First-principles data

With optB88-vdW, we obtain for LiScMn$_2$O$_4$ (No. 123) (on the lattice of LiScFe2O4) a total magnetic moment per atom of 0.8 μB/atom.